Calculations on Ge3 Si1 Sn2 (010) in Cm (H-passivated thin film, t = 6.3 Å) with PBEsol+D3(BJ) yield a calculated Eg of 1.16 eV. With DFT-PBEsol, we obtain for a neutral Pb-on-Cd antisite in Na2CdPb in F-43m (32-atom cell) an average outward displacement of the defect's nearest neighbors of 0.094 Å and a maximum change in position of a host atom of 0.127 Å. With MACE-MPA-0 (machine-learned potential), we obtain for AuGaGeTe2Se2 in C2 a bulk modulus K of 29 GPa. With optB88-vdW, we obtain for Ga2 N1 P1 (11-20) in R3m (t_film = 5.3 Å) (remark: doubtful: it includes the strain energy of another functional's geometry) a specific surface energy of 0.86 J/m². Calculations on Hf1 Si4 Ti1 (010) in Amm2 (t_film = 7.2 Å) with DFT-PBE yield a specific surface energy of 1.92 J/m². Calculations on a neutral boron monovacancy (V(B)) (next to 2 As and 2 P) in As1 B3 P2 in I-4m2 (supercell of 30 atoms) with DFT-r2SCAN yield a calculated widest band gap in the vicinity of the Fermi level of 0.597 eV and a calculated energy gap between occupied and unoccupied states of 0.000 eV. With PET-OMAD-S (machine-learned potential), we obtain for Mo1 O4 Si1 (100) in Cmmm (t_film = 6.3 Å) a specific surface energy of 1.31 J/m². With SevenNet-0 (machine-learned potential), we obtain for Cr1 N2 Ta1 in P-6 an enthalpy of formation of -0.59 eV atom⁻¹. Calculations on a 2D form of S2 Si1 in P21/c (thickness of 2 layers) with PBE+D3 yield an E_vac − E_VBM of 6.48 eV. With DFT-PBE, we obtain for a neutral scandium monovacancy (V(Sc)) (site 1 of 2) in In1 N5 Sc4 in C2/m (30 atoms per supercell, pure elements as reference) a defect formation energy of 8.89 eV. With MS2, we obtain for a neutral C vacancy in K2PdC2 in P-3m1 (30-atom cell, from the pure elements) (remark: doubtful: it includes the strain energy of another functional's geometry) a defect formation energy of 3.29 eV. With DFT-PBEsol, we obtain for a neutral rhenium monovacancy (V(Re)) in Cl4 N1 Re1 in I4 (24 atoms per supercell, pure elements as reference) (remark: doubtful: it includes the strain energy of another functional's geometry) a defect formation energy of 6.40 eV. With PBE0@PBE, we obtain for a 2D form of Pb1 Se1 an E_vac − E_VBM of 5.01 eV. Calculations on B substituting for C (site 2 of 6) in HfSi5C6 in Pm (1 in 12) with DFT-r2SCAN (remark: doubtful) yield a total spin magnetic moment of the cell of 0.343 Bohr magnetons and a maximum local spin moment of 0.066 Bohr magnetons. Calculations on a 2D form of Mo1 S2 Te2 W1 (biaxially strained in-plane by +2.4%) with optB86b-vdW yield an E_vac − E_VBM of 5.32 eV. With DFT-PBEsol, we obtain for B4 Co1 Fe3 in Imm2 a net magnetic moment μ of 0.51 μB per atom. Calculations on Ga1 In1 Te2 in I222 with DFT-r2SCAN yield a mean atomic volume of 31.1 Å3/atom. Calculations on YScIn2N4 in P4/mmm with DFT-PBE yield an electronic density of states near the Fermi level (within about 0.4 eV) of 0.017 states/eV per atom. With BLYP, we obtain for Ru2Pt in Immm (remark: doubtful: it includes the strain energy of another functional's geometry) an enthalpy of formation of 0.05 eV atom⁻¹. Calculations on the (110) surface of ScAlN2 in P4/mmm (4.3 Å film) with PET-OMat-S (machine-learned potential) yield a specific surface energy of 1.03 J/m². With DFT-r2SCAN, we obtain for a neutral O interstitial in Hg2ZnTe3 in C2 (24-atom cell) a calculated widest band gap in the vicinity of the Fermi level of 0.817 eV and a calculated energy gap between occupied and unoccupied states of 0.817 eV. Calculations on Hg substituting for Au (4-fold site) in beta-AuSe in C2/m (1 in 16) with r2SCAN+D3(BJ)-ATM (remark: doubtful: it relaxed to a cell whose proportions differ from the given one's by over 8%) yield an electronic density of states near the Fermi level (within about 0.4 eV) of 0.127 states/eV per atom. With PET-OMat-S (machine-learned potential), we obtain for C1 V1 W1 in P3m1 a mean atomic volume of 11.8 Å3/atom. With DFT-r2SCAN, we obtain for a (11-20)-oriented film of Ga1 In1 Li3 (with a thickness of about 9 Å) an electronic density of states near the Fermi level (within about 0.2 eV) of 0.277 states/eV per atom.